[r2SCAN on HSE06 geometries] m-HfO₂, Zr–O complex (Zr_Hf–Oᵢ), charge +1, spin 1/2, about C1 symmetry, nucleus: Hf with 7 O at 2.05 to 2.26 Å, 3.22 Å from the atom with the most spin (remark: this charge is never the stable one; the isotropic part lacks core polarization): ¹⁷⁷Hf isotropic hyperfine parameter a_iso = -6.14 MHz, axial part (A∥ − A_iso)/2 of the ¹⁷⁷Hf hyperfine tensor = 0.43 MHz